First-principles data

Calculations on InSc₃Cd₂O₈ (space group R-3m) (under biaxial strain of -3.6% in the (0001) plane, other dimensions fixed) with PBEsol (remark: without LO-TO splitting) yield a highest Γ-point phonon frequency of 677 cm^-1.